Calculated properties

Calculations on SrPb₄SeS₄ in Imm2, no. 44 with GAM (remark: doubtful) yield an effective mass of electrons of 0.44 m0. Calculations on BeZnPbTe₃ in Cc, no. 9 with SCAN+rVV10 yield an effective mass of electrons of 0.36 m0. Calculations on TiSnPt₂S₇Te in Cm, no. 8 with OFR2 yield an effective mass of electrons of 0.38 m0. With SOGGA, we obtain for CsLuGaF7 in Amm2 an effective mass of electrons of 0.60 m0. With HSE06, we obtain for PbSbO₂F in P2₁/m, no. 11 an effective mass of electrons of 0.61 m0. Calculations on Mg₃Zn₄Te₇ in R3m, no. 160 with r2SCAN+D3(BJ) yield an effective mass of electrons of 0.14 m0. Calculations on ordered K₁.₅Na₀.₅S in P4̄m2, no. 115 with MGGAC yield an effective mass of electrons of 0.39 m0. Calculations on RbCdP in P4/nmm, no. 129 with r2SCAN yield an effective mass of electrons of 0.19 m0. With PBEsol, we obtain for LuSi₂TaO₈ in I4̄, no. 82 (remark: doubtful) an effective mass of electrons of 4.17 m0. With BLYP, we obtain for GaVO₄ in I4̄, no. 82 an effective mass of electrons of 1.44 m0. With r2SCAN+D3(BJ), we obtain for LaHF2 in R3m (remark: doubtful) an effective mass of electrons of 6.65 m0. Calculations on ordered Sc₀.₅Al₀.₅N in R3m, no. 160 with r2SCAN (remark: doubtful) yield an effective mass of electrons of 1.77 m0. Calculations on Fr₃ScF₆ in I4/m, no. 87 with PBEsol yield an effective mass of electrons of 0.39 m0. With HSE06, we obtain for RbKNaBi in F-43m an effective mass of electrons of 0.06 m0. Calculations on RbNaLi₂Te₂ in P4mm, no. 99 with r2SCAN yield an effective mass of electrons of 0.28 m0. Calculations on ordered AlP₀.₄Sb₀.₆ in I4̄m2, no. 119 with PBEsol yield an effective mass of electrons of 0.19 m0. With SCAN+rVV10, we obtain for Si2SeS3 in P21 an effective mass of electrons of 0.57 m0. With vdW-DF2, we obtain for Mg₄CdSSe₄ in Imm2, no. 44 an effective mass of electrons of 0.19 m0. Calculations on Na₂YBiTeSe₃ in Pm, no. 6 with LDA yield an effective mass of electrons of 0.21 m0. Calculations on CuCdHgAs₂O₈ in P1, no. 1 with PBEsol yield an effective mass of electrons of 0.33 m0. Calculations on Na₂AgBi in Cmcm, no. 63 with TASK yield an effective mass of electrons of 0.30 m0. Calculations on W4SeS3Te4 in Cm with SCAN (remark: doubtful) yield an effective mass of electrons of 0.56 m0. Calculations on LaPdSb in F4̄3m, no. 216 with MVS yield an effective mass of electrons of 0.54 m0. Calculations on Sr4GeTeI2 in P2/m with r2SCAN+D3(BJ) yield an effective mass of electrons of 0.36 m0.